Simulation summary

* In1 S6 Sm3 in Pnnm, (100) face: DFT (r2SCAN) surface formation energy 0.8 J/m²